Computed values

Crystal, Case, Method, Remark, E_seg relative to a substitutional site in bulk Cu (negative if bound) [eV]
Mo segregated at the Σ5 (310)[001] symmetric tilt grain boundary in fcc Cu, "on the Cu site under the strongest compression, 1 solute/0.81 nm²", r2SCAN, this method missed its lab check, 0.37